First-principles data

| compound | symmetry | theory | result |
|---|---|---|---|
| ZrSiN2O | #9 | PBE | average electron effective mass 2.10 mₑ |
| DyV2Ni10 | Immm | PBE | E_form -0.21 eV per atom |
| CuZn5O6 | P3m1 | SevenNet-0 (machine-learned potential) | GH 33.00 GPa; E_Hill 91.32 GPa; elastic stiffness constant C11 179.2 GPa; elastic stiffness constant C12 118.8 GPa; elastic stiffness constant C13 97.34 GPa; elastic stiffness constant C33 191.0 GPa |
| YGaAl2N4 | #12 | PBEsol | calculated Eg^dir 1.953 eV |